Crystal & Case & Functional & Remark & Result \\
\hline
otherwise H-covered Ge(001)-2×1, strained by +1.5% in its plane & reaction Cl* + H* → HCl(g) (recombinative desorption) with one atom from each of two neighbouring top atoms that aren't dimerised (GeH-Cl and GeH-H), 2.64 nm² cell & r2SCAN+rVV10 & - & d(Cl–H) at the TS (bond formed) 1.45 Å; TS bond length of the Ge–H bond that is cleaved 1.96 Å; TS bond length of the Ge–Cl bond that is cleaved 2.84 Å; minimum possible magnitude of the imaginary frequency at the saddle point 390 cm⁻¹ \\
Si$_{0.5}$Ge$_{0.5}$(001)-(2×1) at the Si in-plane lattice parameter (ε = −2.0%), otherwise clean & reaction Cl* + H* → HCl(g) (recombinative desorption) at neighbouring atoms of two dimers in one row (Si-Cl and Si-H), 2.36 nm² surface cell & r2SCAN+rVV10 & one random arrangement of the alloy; the saddle may be that of another motion & d(Cl–H) at the TS (bond formed) 1.29 Å; TS bond length of the Si–H bond that is cleaved 3.55 Å; TS bond length of the Si–Cl bond that is cleaved 2.69 Å; minimum possible magnitude of the imaginary frequency at the saddle point 245 cm⁻¹ \\